DFT results

PBE gives TiZrO4 in P-4m2 a mean atomic volume of 10.9 Å³ per atom.